Calculated properties

RPBE run on Sn2Cu12SiGe (Fmm2, orthorhombic) finished: electronic DOS in a window of about ±0.4 eV centered on the Fermi energy = 0.260 states/eV per atom
DFT (PBEsol) run on CoCdAs (P4/nmm), neutral As interstitial, 24-atom cell, from the pure elements finished: formation enthalpy = 2.18 eV
DFT (PBEsol) run on GeSb2SeTe3, Pb substituting for Sb (site 2 of 2) in a sheet, under +1% of biaxial strain in its plane, 1 in 8 (remark: doubtful) finished: work function = 4.87 eV
RPBE+U run on orthorhombic ScGdO3 finished: net magnetization = 1.40 μ_B/atom
revTPSS run on GeSi2N4 (P2_1/m, monoclinic), (0 1 0) slab, 6.0 Å thick film finished: E_vac − E_VBM = 6.20 eV
r2SCAN+SOC run on IrTiO4 (Cmmm, orthorhombic), F-for-O substitution (next to 2 Ir and 1 Ti), sublattice concentration 1/16 finished: electronic DOS in a window of about ±0.4 eV centered on the Fermi energy = 0.320 states/eV per atom
PET-OMat-S (machine-learned potential) run on TiSnSe4 (Imma) finished: lowest optical-branch frequency at the BZ center (negative for an imaginary mode) = -92.01 cm⁻¹
LDA (VWN) run on ThScAs2 (P4/mmm) (remark: doubtful) finished: electronic DOS in a window of about ±0.4 eV centered on the Fermi energy = 0.505 states/eV per atom
DFT (r2SCAN) run on Ge5SiN8 (Pm), neutral Ge vacancy (site 3 of 5), 28-atom cell, from the pure elements (remark: doubtful: it includes the strain energy of another functional's geometry) finished: formation enthalpy = 9.32 eV
r2SCAN+rVV10 run on Mo3NbC2N2 (P3m1, trigonal), P-for-C substitution (next to 6 Mo), sublattice concentration 1/8 finished: electronic DOS in a window of about ±0.4 eV centered on the Fermi energy = 0.291 states/eV per atom
DFT (PBEsol) run on ε-FeSi (P2_13, cubic), (0 0 1) slab, 6.6 Å thick film (remark: doubtful) finished: work function = 4.69 eV
PBE+D3(BJ) run on Hf3SSe5 (P3m1), neutral H interstitial, 36-atom cell (remark: doubtful: the moment doesn't fit the electron count, so bands are partly filled on this k-mesh) finished: total spin magnetic moment of the cell = 0.730 μ_B, maximum local spin moment = 0.060 μ_B
PW91 run on epsilon-Cu3Sb (Pmmn, orthorhombic), (1 0 0) slab, 8.6 Å thick film (remark: doubtful: it includes the strain energy of another functional's geometry) finished: surface energy γ = 0.92 J/m^2
PBE+D3(BJ) run on GeSiO4 (Cmmm), neutral Ge vacancy, 24-atom cell, from the pure elements (remark: doubtful: it includes the strain energy of another functional's geometry) finished: formation enthalpy = 10.87 eV
r2SCAN+rVV10 run on NiPdCoFe3 (Amm2, orthorhombic) finished: net magnetization = 1.93 μ_B/atom
DFT (r2SCAN) run on C40 NbSi2, (0001) slab, 8.8 Å thick film finished: surface energy γ = 2.38 J/m^2